Computed values

Calculations on the inversion boundary (IDB* model) with (10-10) boundary plane in silicon carbide in P6_3mc, No. 186 with r2SCAN (remark: not checked against measurements) yield a planar fault energy of 466 mJ/m².
Calculations on AlHI adsorbed on Al/Ir-terminated IrAl(110) with RPBE//rev-vdW-DF2 (remark: the same calculation in rev-vdW-DF2 missed its lab check; a bond is so stretched that an adsorbate may be little more than its pieces; some starts fell apart, so it may be short-lived) yield a ΔE_form with Al(s) and HI(g) as reference states of -2.98 eV.
With r2SCAN, we obtain for an O atom (bonded to 3 In and 1 Ga; 3.87 Å from the defect) at interstitial H (charge +1; as a hydroxyl; nearest metals In at 2.6 Å, In at 2.7 Å, In at 2.8 Å, Ga at 2.9 Å and In at 3.5 Å) in amorphous InGaO_x (In/Ga = 3/1) (remark: such values missed their lab check; a learned potential made the glass) a ¹⁷O quadrupolar coupling constant C_Q of -2.86 MHz and an EFG asymmetry parameter η of 0.64.
With optB88-vdW//rev-vdW-DF2, we obtain for the reaction TiF4* + SiCl3* → TiF3* + SiCl3F* on Si-terminated C49-TiSi2(021) (axes a < c < b) (remark: this method puts whole depositions too far uphill; the surface itself rearranges) a reaction energy with each species adsorbed separately of -0.38 eV.